Crystal & Space group & Functional & Formation energy [eV atom⁻¹] \\
\hline
Cu2AlBS4 & I-4 & r2SCAN & -0.7 \\